Calculated properties

Task: estimate the PET-OMat-S (machine-learned potential) result for a neutral tungsten antisite on the selenium site (next to 3 Mo) in ordered W<sub>0.5</sub>Mo<sub>0.5</sub>Se<sub>2</sub> (P-6m2, No. 187) (24-atom supercell, referenced to the pure elements) (remark: doubtful: it includes the strain energy of another functional's geometry).
Answer: formation energy E<sub>f</sub> 5.40 eV

Q: What does PET-OMAD-S (machine-learned potential) give for the neutral hydrogen interstitial in B<sub>8</sub>NbTaTi<sub>2</sub> (Pmmm, No. 47) (24-atom supercell, referenced to the pure elements)?
A: The formation energy E<sub>f</sub> is 1.38 eV.

Q: What does optB86b-vdW give for a neutral mercury self-interstitial in Cd<sub>2</sub>HgS<sub>3</sub> (I-4m2, No. 119) (+1% biaxial (001) strain, 30-atom supercell, elemental reference states) (remark: doubtful: it includes the strain energy of another functional's geometry)?
A: The formation energy E<sub>f</sub> is 2.26 eV.

Task: estimate the PET-OMat-S (machine-learned potential) result for a neutral In vacancy (site 1 of 3) in In3Al2P3As2 (Cm) (30-atom cell, from the pure elements).
Answer: formation energy E<sub>f</sub> 3.46 eV

Q: What does r²SCAN give for a neutral indium vacancy defect in AlInMgO<sub>4</sub> (Imma, No. 74) (28-atom supercell, referenced to the pure elements)?
A: The formation energy E<sub>f</sub> is 8.58 eV.

Task: estimate the PBEsol result for a neutral Cu vacancy in 2H-CuInO2 (P63/mmc) (32-atom cell, from the pure elements).
Answer: formation energy E<sub>f</sub> 1.19 eV

Task: estimate the PBEsol result for a neutral germanium self-interstitial in Ge<sub>5</sub>Si (Cm, No. 8) (30-atom supercell at +1% equibiaxial strain parallel to (001), Si-rich growth conditions).
Answer: formation energy E<sub>f</sub> 3.17 eV

Task: estimate the SevenNet-l3i5+D3(BJ) (machine-learned potential) result for a neutral S vacancy in In2Ga2SSe3 (P3m1) (32-atom cell, from the pure elements).
Answer: formation energy E<sub>f</sub> 2.38 eV